Calculated properties

Compound & Symmetry & Case & Theory & Remark & Result \\
\hline
bixbyite In2O3 & Ia-3 & Rh on In's site, charge +1, spin 1/2, on the In site with 6 O at a mean 2.18 Å, about Ci symmetry, nucleus: In with 6 O at 2.13 to 2.24 Å, 3.34 Å from the atom with the most spin, mean of 2 alike & r²SCAN on HSE06 geometries & - & quadrupole coupling eQVzz/h of ¹¹⁵In 129 MHz; net spin on the atom (in its Voronoi cell) -0.001 electrons \\
tetragonal (P4mm) KNbO3(001) sandwiched between short-circuited V(001) electrodes & - & 16 cation planes thick, ending in NbO2 below and KO above, bcc V strained to fit the film, abrupt single-domain model, polarized away from the top interface, reached by spontaneous reversal from the opposite polarity & RPBE on r²SCAN+rVV10 geometries & not checked against measurements; the electrode is strained by up to 5.8%; sensitive to the k-mesh; carriers spilled into the film in r2SCAN+rVV10, so barriers and fields reflect a pinned band edge, not the interface & out-of-plane electric field in the film (negative if it opposes the polarization) 0.5 MV/cm \\
amorphous SiOₓ with x = 1.5 (modelled as Si44O66) & - & reaction Si-O + H2 → Si-H + H-O of one molecule with one Si-O bond, at one 1.66 Å bond picked for a low transition state, with the attacked Si bonded to 3 O and 1 Si, and the leaving O to 2 Si at an angle of 121° to the bond & r²SCAN on r²SCAN+rVV10 geometries & the same calculation in r2SCAN+rVV10 missed its lab check on reaction energies; the glass is a bond-switching model & reaction energy (from the free gas and the empty glass, negative if favourable) 1.30 eV \\
LaF3(0001) & - & ligand transfer F* + SiBr(CH3)3 → Br* + SiF(CH3)3, which hands Br to a top La atom (originally bonded to 9 F), simulation cell with a 1.33 nm² cross-section parallel to the surface & RPBE//r²SCAN+rVV10 & not checked against measurements & adsorption energy before reaction (negative if bound) 0.34 eV; reaction energy (from the separated reactants to the separated products) -0.32 eV; reaction energy (from the separated reactants to the adsorbed products, before desorption) 1.00 eV \\
zinc-blende ZnS & F-43m & Ru interstitial defect & HSE06 & a lower state may be missing; this method missed its lab check on levels & emission width at 300 K (electron capture at charge +2) 0.43 eV \\
β-Si3N4 & P63/m & Al–Si complex (Al_Si–Si_N), q = +1, S = 1/2, 3-fold coordinated N site with a mean Si–N distance of 1.73 Å, approximate C1 symmetry & HSE06 & this charge is never the stable one & net spin on all the Al atoms 0.10 electrons; net spin on all the N atoms 0.32 electrons; net spin on all the Si atoms 0.58 electrons \\
amorphous In-Ga-Zn-O (In:Ga:Zn = 5:1:6) & - & O atom (bonded to 2 In and 2 Zn; 2.85 Å from the defect) (the higher in shift of 2 such) at an O vacancy with one H 2.4 Å away (charge -1; as H on metal; the missing O was bonded to 1 In and 2 Zn; the metals nearest to the vacant site are Zn at 1.5 Å, Zn at 1.6 Å, In at 2.4 Å, Zn at 2.8 Å and Zn at 2.9 Å) & r²SCAN & not checked against measurements; a learned potential made the glass; it may ionize in a larger cell; metals trap two of the electrons, and in HSE06 such forms are almost never as stable as charge +1; without the cell's charged background, about 0.2 eV higher per unit of positive charge; with the core hole its sign may differ & initial-state O 1s binding-energy shift (relative to its element's mean in the defect-free film) -0.15 eV; initial-state O 1s binding-energy shift (relative to the same atom without the defect) -0.19 eV \\
α-cristobalite SiO2(101) slab with 4.9 single Si–OH groups per square nanometer of surface & - & reaction O-SiH2(NEt2)* + N2H4 → O-SiH2(NHNH2)* + HNEt2 (co-reactant's ligand exchange; following O-H* + SiH2(NEt2)2 → O-SiH2(NEt2)* + HNEt2; the grafted Si is bonded to one O of the surface), calculated in a cell of 1.63 square nanometers & HSE06-D3(BJ)//r²SCAN+rVV10 with a CCSD(T) cluster correction & not checked against measurements & adsorption energy before reaction (negative if bound) -0.88 eV; reaction energy (from the separated reactants to the separated products) 0.14 eV \\
the gas-phase protolysis SiI3OCH3 + HI → SiI4 + CH3OH & - & - & r²SCAN-D4//ωB97X-D3(BJ) & - & reaction enthalpy at 298 K 41.9 kJ/mol \\
a regular C-C bond with added H and OH near the interface of SiO2 on the polar faces of 4H-SiC (model 4) & - & 1.1 Å into the 4H-SiC from interface 1, the Si face, (0001), of 4H-SiC against SiO2 & r²SCAN & one site in one model; a lower structure may be missing; not checked against measurements & passivation reaction energy (negative if exothermic) exchanging atoms with H2 molecules and O2 molecules (Fermi level at mid-gap of 4H-SiC) -0.34 eV; passivation reaction energy (negative if exothermic) from H2O (Fermi level at mid-gap of 4H-SiC) 2.14 eV \\
monoclinic HfO2 & - & In–Li complex (In_Hf–Li_i), charge -1, spin 1/2, about C1 symmetry, nucleus: Hf with 7 O at 2.04 to 2.24 Å, 3.6 Å from the atom with the most spin & DD-PBE0 on HSE06 geometries & this charge is never the stable one & net spin on the atom (in its Voronoi cell) 0.009 electrons \\
c-Si & - & Ca interstitial defect, charge 0, spin 1, about C3v symmetry, nucleus: Si with 4 Si at 2.36 Å, 7.07 Å from the atom with the most spin, mean of 6 alike & HSE06 & probably depends on the cell's size; rough, as it's sensitive to the k-mesh; the isotropic part lacks core polarization & isotropic ²⁹Si hyperfine coupling a -10.2 MHz; axial ²⁹Si hyperfine coupling b (A∥ = a + 2b) -0.08 MHz \\
aqueous cleavage of the Ge-O bond of Ge(GeH3)3-OGeH3 (a cluster model of germanium's native oxide) by HF with H3O⁺ & - & reactants plus 3 explicit H2O, preformed etchant complex conc. 1 M, associative mechanism & PBE0-D3(BJ)/SMD//B3LYP-D4 & this method missed its lab check & Gibbs energy of the first transition state relative to the separated reactants (Ge-F forms and H transfer, 25 °C) 20.7 kJ/mol; Gibbs energy of the intermediate relative to the separated reactants (adduct, 25 °C) 10.6 kJ/mol; Gibbs energy of the product complex relative to the separated reactants (25 °C) -2.0 kJ/mol \\
CH3OH-based thermal ALD of ruthenium from [Ru(acac)2(CO)2] on Ru(10-11) & - & doses: 10 Pa for 2 s then 100 Pa for 10 s, with 5 s purges, acac: acetylacetonate & a mean-field microkinetic model on rev-vdW-DF2 (worse than guessing on published processes) & this model missed its lab check; the precursor already loosens a ligand as it lands; the model has no sink for the precursor's carbon, so any that stays limits growth; no growth of Ru, with solid C favoured; that may be false, as this functional puts deposition too far uphill & net Ru growth per cycle (100 °C) 0.00 atoms/nm²; net Ru growth per cycle (200 °C) 0.00 atoms/nm²; net Ru growth per cycle (300 °C) 0.00 atoms/nm²; net Ru growth per cycle (400 °C) 0.00 atoms/nm² \\
clean GaN(10-10) surface & - & intact adsorbed iPrOH, coverage 1.01 × 10¹⁴ cm⁻² & r²SCAN on r²SCAN+rVV10 geometries & at best metastable, as a reacted form is lower & shift of the vacuum level by the adsorbate (relative to the adsorbate-free surface) -0.63 eV \\
Ir(111) (clean surface) & - & surface Ir atom (bonded to H and 9 Ir, and to N of the adsorbate; 0.3 Å above the adsorbate-free surface's top heavy atom) beside the adsorbed product of the step NH2* → NH* + H* (earlier: NH2 is adsorbed alone), coverage 0.98 × 10¹⁴ cm⁻² & PBEsol ΔSCF on r²SCAN+rVV10 geometries & the product may have lower forms & core-level Ir 4f7/2 binding energy (from the Fermi level, calibrated to one measured line) 60.83 eV; core-level Ir 4f7/2 binding-energy shift (relative to the substrate's own line) 0.02 eV \\